Q: What does r2SCAN+rVV10 give for BiScO$_{4}$ (I4$_{1}$md)?
A: The volume is 12.8 Å³ per atom.

Task: estimate the r2SCAN+rVV10 result for Rb$_{4}$NaVWO$_{4}$F$_{8}$ (Pmm2).
Answer: density 4.49 g/cm³, energy above competing phases 19 meV/atom and cohesive energy 4.83 eV/atom

Q: What does r2SCAN+D4 give for antimony telluride (P2$_{1}$/m)?
A: The bulk modulus is 25 GPa.
Experimentally, Sb2Te3 (R-3m) has a bulk modulus of 44.8 GPa (single crystal).

Q: What does DFT (r2SCAN) give for Ca$_{15}$HgO$_{16}$ (Im$\bar{3}$m)?
A: The bulk modulus is 117 GPa.

Task: estimate the DFT (r2SCAN) result for MnAl$_{4}$ (Im$\bar{3}$m).
Answer: density 3.03 g/cm³, energy above competing phases 174 meV/atom, cohesive energy 3.53 eV/atom and states at Fermi level 0.28 per eV per atom
Experimentally, MnAl4 (phase not stated) has a density of 3.624 g/cm³ (X-ray).

Task: estimate the hybrid DFT (HSE06) result for InCl (Cmcm).
Answer: calculated least direct gap 1.76 eV and calculated band gap with spin-orbit coupling 1.50 eV

Task: estimate the r2SCAN+rVV10 result for the (0001) surface of Cs3B2C6 (R-3m).
Answer: work function 1.86 eV

Q: What does DD-r2SCANH with spin-orbit coupling give for Li2Sc2W3TeO16 (P2)?
A: The calculated band gap is 5.11 eV.

Task: estimate the G₀W₀@r2SCAN (with r2SCAN's spin-orbit coupling added) result for Mg$_{4}$Sn$_{2}$Te$_{3}$I$_{6}$ (P$\bar{3}$m1).
Answer: calculated least direct gap by G0W0 with spin-orbit coupling 1.28 eV and calculated excess of the least direct gap over the band gap by G0W0 with spin-orbit coupling 0.49 eV

Task: estimate the DFT (r2SCAN) result for a Cr$_{2}$VMo$_{2}$O$_{12}$(110) slab (Pbcn).
Answer: work function 7.30 eV

Task: estimate the hybrid DFT (HSE06) result for Sc$_{6}$WN$_{8}$ (Fmm2).
Answer: calculated band gap 1.55 eV

Q: What does DFT (r2SCAN) give for β-MoSi2 (P6222)?
A: The shear modulus is 165 GPa and the Young's modulus is 397 GPa.
When MoSi2 (I4/mmm) is measured, the shear modulus is 191 GPa and the Young's modulus is 400 GPa (298 K).

Q: What does DFT (r2SCAN) give for SrMgCdP$_{2}$ (P2$_{1}$/m)?
A: The electronic permittivity by r2SCAN is 8.04.

Task: estimate the r2SCAN+rVV10 result for KNa$_{3}$Pt$_{4}$As$_{4}$S$_{8}$ (P1).
Answer: density 5.43 g/cm³, energy above competing phases 12 meV/atom and cohesive energy 4.03 eV/atom

Q: What does hybrid DFT (HSE06) give for Cd$_{27}$Te$_{19}$Se$_{8}$ (F$\bar{4}$3m)?
A: The calculated least direct gap is 1.19 eV.

Q: What does DFT (r2SCAN) give for Pd$_{5}$Se$_{2}$ (C2/c) (remark: with most of the surface rearranged)?
A: The elongation of the equilibrium shape is 1.06, the flatness of the equilibrium shape is 1.11, the share of the equilibrium shape on its main form of face is 23 %, the mean surface energy of the equilibrium shape is 0.70 J/m², the formation energy of a 5 nm particle is -0.113 eV per atom and the sphericity of the equilibrium shape is 0.95.